Simulation summary

According to DFT (LDA), zinc selenide (ZnSe) has a birefringence (extraordinary less ordinary index) of 0.000.